When Tl2MnSiS4 [I-42m] (at the lattice parameters of Tl2MnSiSe4) is calculated with r2SCAN+rVV10, the computed energy band gap is 1.01 eV.
We ran DFT-LDA on Sr2HfPtO6 [Fm-3m] (external pressure of 2.5 GPa) and found that its computed energy band gap is 1.97 eV.
When Bi4Ge3O12 [I4/mmm] (+4.5% uniaxial strain along [110]) is calculated with r2SCAN+D3(BJ), the computed energy band gap is 1.44 eV. Measurements on unstrained Bi4Ge3O12 (eulytite, I-43d) find a band gap of 4.1 eV (298 K, approximate).
We ran TASK on In2CF2 [R-3m] and found that its computed energy band gap is 0.31 eV.
We ran GGA-PBEsol on Nb6Cr [C2/m] and found that its computed energy band gap is 0.00 eV.
We ran r2SCAN meta-GGA on InHBr2 [I4/mcm] and found that its computed energy band gap is 1.59 eV.
When La2ScO2 [I4/mmm] is calculated with HSE06 hybrid DFT, the computed energy band gap is 0.00 eV.
When WRhCoCu [F-43m] is calculated with PBEsol+DMFT, the computed energy band gap is 0.00 eV.
We ran PBEsol+DMFT on V2ReS6 [Cm] (+1.5% [010] uniaxial strain, lateral dimensions fixed) and found that its computed energy band gap is 0.00 eV.
We ran GGA-PBEsol on Sr2Cd3ZnGa4 [P-4m2] and found that its computed energy band gap is 0.00 eV.
When Ga2SSe2 [C2/m] (at the lattice parameters of Sc2SSe2) is calculated with CAM-B3LYP, the computed energy band gap is 3.38 eV.
When NbMoCu2Al4 [P-4m2] is calculated with GGA-PBEsol (remark: doubtful: it relaxed to a cell whose proportions differ from the given one's by over 8%), the computed energy band gap is 0.00 eV.
We ran HSE06+D3(BJ) on CaS2C2O6F6 [R-3] (+1.2% isotropic strain within the (0001) plane) and found that its computed energy band gap is 8.57 eV.
We ran LC-ωPBE on NaHTe [P4/nmm] and found that its computed energy band gap is 7.72 eV.
When Hg5ZnSe5Te [P3] (at the lattice parameters of Cd5ZnSe5Te) is calculated with r2SCAN meta-GGA, the computed energy band gap is 0.00 eV.
When MgCd6ZnS8 [P-42m] (external pressure of 2 GPa) is calculated with evGW0@r2SCAN, the computed energy band gap is 2.75 eV.
When V5Tl [Cmmm] is calculated with rVV10, the computed energy band gap is 0.00 eV.
When Ba3RhC3N3 [P63/m] (+1.6% uniaxial strain along [11-20], other dimensions held) is calculated with HSE06 hybrid DFT, the computed energy band gap is 0.98 eV.
We ran HSE06+D3 on C4H9PO4Se [Pc] (at 4 GPa) and found that its computed energy band gap is 5.11 eV.
We ran M11 on Al5P2As2Sb [C2] (at the lattice parameters of Ga5P2As2Sb) and found that its computed energy band gap is 5.85 eV.
We ran HSE06+D3(BJ) on Al7PAs6 [R3m] (+2% isotropic strain within the (0001) plane) and found that its computed energy band gap is 2.00 eV.
We ran GW (G0W0@PBE) on CaC2 (calcium dicarbide) [I4/mmm] (external pressure of 4 GPa) and found that its computed energy band gap is 2.65 eV.
We ran HSE06 hybrid DFT on Cu2ZnSiSe2Te2 [C2] and found that its computed energy band gap is 1.39 eV.
We ran SCAN+rVV10 on TeAs2 [P-3m1] and found that its computed energy band gap is 0.00 eV.
We ran HSE12s on HfPt2S2Se4 [P3m1] (at 0.5 GPa) and found that its computed energy band gap is 0.62 eV.
We ran N12-SX on Mg3TiRh4 [P4/mmm] and found that its computed energy band gap is 0.00 eV.
When Sr2LaMn2O7 [I4mm] (spins ferromagnetic) is calculated with HSE06 hybrid DFT, the computed energy band gap is 0.00 eV.
When AgC2N3 (silver(I) dicyanamide) [Pnma] (+2.4% isotropic strain within the (100) plane) is calculated with HSE06 hybrid DFT, the computed energy band gap is 4.85 eV.
When CaSbSe3 [R-3] is calculated with HSE06+D3(BJ), the computed energy band gap is 2.15 eV.
We ran DFT-LDA on K2AlH5 [P4/mmm] and found that its computed energy band gap is 1.89 eV.
When Ca2ZnO3 [Immm] is calculated with M08-SO, the computed energy band gap is 7.15 eV.
When chalcostibite copper antimony disulphide (under uniaxial strain of -3.6% in the [010] direction) is calculated with TASK, the computed energy band gap is 1.30 eV. In experiments on unstrained CuSbS2 (Pnma), the band gap is 1.5 eV.